According to DFT (r2SCAN), Ti substituting for Sc in Mg2ScTaO6 (R3) (1 in 4) (remark: doubtful) has a substitution energy of 2.10 eV.

At the SOGGA11 level, the N_B defect in Mg2Sc2Ir4B (I4/mmm) (1-in-4 replacement) (remark: doubtful: it includes the strain energy of another functional's geometry) shows a substitution energy of 1.58 eV.

According to optPBE-vdW, the Br_Te defect in SbTeI (C2/m) (1-in-12 replacement) (remark: doubtful: it includes the strain energy of another functional's geometry) has a substitution energy of -0.18 eV.

At the DFT (PBEsol) level, S substituting for O (site 2 of 4) in LaVO4 (P21/c) (1 in 16) shows a substitution energy of 3.37 eV.

At the DFT (PBEsol) level, vanadium on the Ta site in Ti3TaIn2 (P4/mmm) (1-in-4 replacement) shows a substitution energy of 0.10 eV.

At the hybrid DFT (HSE06) level, the Si_Ga defect in GaAl2BAs4 (Pmm2) (1-in-4 replacement) (remark: doubtful: it includes the strain energy of another functional's geometry) shows a substitution energy of 1.80 eV.

According to DFT (PBEsol), the Ni_Ru defect (8-fold site) in Y3NbRu4 (P4/mmm) (1-in-16 replacement) has a substitution energy of -0.41 eV.

At the N12 level, the Ir_Cu defect in L12 PdCu3 (1-in-24 replacement) (remark: doubtful: it includes the strain energy of another functional's geometry) shows a substitution energy of 0.98 eV.

According to DFT (PBEsol), Sn substituting for Ga (site 3 of 3) in In5Ga3Sb8 (P1) (1 in 6) (remark: doubtful) has a substitution energy of 0.52 eV.

At the r2SCAN+D3(BJ)-ATM level, the As_Bi defect in SrBiNO5 (P1) (1-in-4 replacement) shows a substitution energy of 0.46 eV.

According to PET-OMat-S (machine-learned potential), Ge substituting for P (site 4 of 8) in Ga5Al3P8 (Cm) (1 in 16) has a substitution energy of 1.68 eV.

According to PET-OMat-S (machine-learned potential), the Ga_Si defect (next to 3 Ni and 6 Ti) in TiNiSi (P-62m) (1-in-9 replacement) has a substitution energy of 1.02 eV.

According to PET-OMat-S+D3(BJ) (machine-learned potential), the S_Te defect in Ag2Al2Se3Te (C2) (1-in-4 replacement) has a substitution energy of -1.06 eV.

At the PET-MAD-S 1.6+D3(BJ) (machine-learned potential) level, the Ta_Ti defect (10-fold site) in Ti2PtNiSi2 (R3m) (1-in-8 replacement) shows a substitution energy of 0.90 eV.

At the DFT (PBEsol) level, the Pb_Al defect (11-fold site) in MgPtAl5 (P4/mmm) (1-in-20 replacement) shows a substitution energy of 1.24 eV.

At the DFT (r2SCAN) level, the Pb_Ca defect (6-fold site) in Ca5Ir3O12 (P-62m) (1-in-10 replacement) shows a substitution energy of 3.99 eV.

At the DFT (PBEsol) level, the Mn_Ti defect in Ti2PtNiCu2Al2 (P-4m2) (1-in-8 replacement) shows a substitution energy of 1.43 eV.

According to LAK, Ta substituting for Sc in Mg2ScPd (Cmcm) (1 in 6) (remark: doubtful: it includes the strain energy of another functional's geometry) has a substitution energy of 2.20 eV.

According to DFT (PBEsol), Co substituting for Pd in MnFe3PdNi (Pm) (1 in 6) (remark: doubtful) has a substitution energy of -0.16 eV.

According to r2SCAN+rVV10, the Au_In defect in beta-InSe (P6_3/mmc) (1-in-16 replacement) (remark: doubtful: it includes the strain energy of another functional's geometry) has a substitution energy of 2.21 eV.

At the DFT (PBEsol) level, the Au_Si defect in SrSiO3 (Pm-3m) (1-in-8 replacement) shows a substitution energy of 10.58 eV.

At the PET-OMAD-S (machine-learned potential) level, the Sr_Ca defect in CaIrInGa2Al (Pmma) (1-in-4 replacement) shows a substitution energy of 0.12 eV.

At the DFT (r2SCAN) level, the Zr_La defect in CaLa2Ag6 (P6/mmm) (1-in-6 replacement) shows a substitution energy of 1.36 eV.

According to DFT (PBEsol), the P_Se defect (site 2 of 5) in Cd7ZnSe5Te3 (Pm) (1-in-10 replacement) has a substitution energy of 1.76 eV.

According to DFT (PBEsol), the K_Li defect (site 2 of 2) in hexagonal LiO (1-in-16 replacement) has a substitution energy of 3.74 eV.

According to DFT (PBEsol), Fe substituting for Cr in TaCrGa (C2/m) (1 in 12) has a substitution energy of -0.22 eV.

At the PET-OMat-S (machine-learned potential) level, the Ba_Cs defect (site 2 of 2) in Cs2GeSe4 (C2/m) (1-in-12 replacement) shows a substitution energy of -1.31 eV.

According to hybrid DFT (HSE06), the Fe_In defect (6-fold site) in Pt2In3 (P-3m1) (1-in-18 replacement) (remark: doubtful: it includes the strain energy of another functional's geometry) has a substitution energy of 0.69 eV.

According to SevenNet-0 (machine-learned potential), Sn substituting for Nb (site 2 of 2) in NbVN2 (P-6m2) (1 in 12) has a substitution energy of 3.29 eV.

At the DFT (r2SCAN) level, the Si_As defect in In6P4AsSb (P3m1) (1-in-4 replacement) (remark: doubtful) shows a substitution energy of 1.28 eV.

At the DFT (r2SCAN) level, the Tl_Hg defect in ordered Cd0.5Hg0.5Te (P3m1) (1-in-9 replacement) (remark: doubtful) shows a substitution energy of 0.34 eV.

At the DFT (PBEsol) level, the F_N defect (next to 2 Hf and 4 Ti) in HfTi7C2N2 (Pmm2) (1-in-6 replacement) shows a substitution energy of 1.04 eV.